Calculations on pyrochlore Ho$_{2}$Ti$_{2}$O$_{7}$ with PBE0 (remark: 4f moments left out) yield a net magnetic moment of 0.00 μB/atom. With r2SCAN+rVV10, we obtain for V$_{3}$Te$_{2}$ (I4/mmm, tetragonal) a net magnetic moment of 0.17 μB/atom. With r2SCAN+rVV10, we obtain for Fe$_{2}$(C$_{2}$O$_{4}$)(HPO$_{4}$)$_{2}$·2H$_{2}$O (P-1, triclinic) a net magnetic moment of 0.00 μB/atom. Calculations on ScPd2Sb (Fm-3m) with r2SCAN yield a net magnetic moment of 0.00 μB/atom. With r2SCAN, we obtain for Ca2Ga3 (Cmcm) a net magnetic moment of 0.00 μB/atom. With r2SCAN+rVV10, we obtain for FeCuAl (P4/nmm, tetragonal) a net magnetic moment of 0.76 μB/atom. With r2SCAN, we obtain for Mg3Au6Zn (P21/m) a net magnetic moment of 0.00 μB/atom. Calculations on La$_{2}$Co$_{7}$ (R-3m, rhombohedral) with r2SCAN yield a net magnetic moment of 1.07 μB/atom. As measured, La2Co7 (P63/mmc) has a saturation moment per atom of 0.733 μB. With r2SCAN, we obtain for CaGd2Te4 (P2/m) a net magnetic moment of 0.00 μB/atom. Calculations on TaReSi (P-62m, hexagonal) with r2SCAN+rVV10 yield a net magnetic moment of 0.00 μB/atom. With r2SCAN+rVV10, we obtain for CeHf$_{2}$N$_{4}$ (Pnma, orthorhombic) a net magnetic moment of 0.00 μB/atom. With r2SCAN+U, we obtain for SrV$_{2}$O$_{5}$ (Pmmn, orthorhombic) a net magnetic moment of 0.00 μB/atom. Calculations on Na$_{2}$SeO$_{3}$ (P-3, trigonal) with r2SCAN+rVV10 yield a net magnetic moment of 0.00 μB/atom. Calculations on AlCrO$_{3}$ (R-3, rhombohedral) with r2SCAN yield a net magnetic moment of 0.00 μB/atom. With r2SCAN+D4, we obtain for NbTeSe (R3m, rhombohedral) (remark: the magnetic order is undecided) a net magnetic moment of 0.28 μB/atom. Calculations on MnGa$_{3}$(NO$_{2}$)$_{4}$(NO$_{3}$)$_{16}$ (P1, triclinic) with r2SCAN+rVV10 (remark: the magnetic order is undecided) yield a net magnetic moment of 0.05 μB/atom. Calculations on BaBi4O9 (Cmc21) with r2SCAN yield a net magnetic moment of 0.00 μB/atom. Calculations on Ba$_{2}$Ru$_{3}$O$_{10}$ (C2/m, monoclinic) with r2SCAN yield a net magnetic moment of 0.00 μB/atom. Calculations on Tl$_{3}$V$_{5}$O$_{14}$ (P31m, trigonal) with r2SCAN yield a net magnetic moment of 0.00 μB/atom. With r2SCAN+rVV10, we obtain for Mn$_{2}$HfSe$_{6}$ (P-3m1, trigonal) (remark: the magnetic order is undecided) a net magnetic moment of 0.67 μB/atom. With r2SCAN, we obtain for Mg$_{5}$Hg$_{3}$ (P6$_{3}$/mcm, hexagonal) a net magnetic moment of 0.00 μB/atom. With r2SCAN, we obtain for TiSn$_{5}$O$_{12}$ (Cmmm, orthorhombic) a net magnetic moment of 0.00 μB/atom. With r2SCAN+rVV10, we obtain for Zr$_{5}$CoSb$_{3}$ (P6$_{3}$/mcm, hexagonal) a net magnetic moment of 0.00 μB/atom. With r2SCAN0, we obtain for BaSr$_{23}$Ca$_{8}$O$_{32}$ (P4/mmm, tetragonal) a net magnetic moment of 0.00 μB/atom.